Calculated properties

With r2SCAN, we obtain for extra H atom at an interstitial site near the amorphous Y<sub>2</sub>O<sub>3</sub>/amorphous SiO<sub>2</sub> interface (on the a-SiO<sub>2</sub> side, 1.3 Å from interface 1, bonds: 1 O at charge +1, 1 Si at charge -1) (remark: one site in one model; a metastable level in HSE06; includes a wider rearrangement of the stack; not converged with the cell's size; the same calculation in HSE06 missed its lab check) a transition level above valence band of amorphous Y2O3 (0/-1) of 0.09 eV.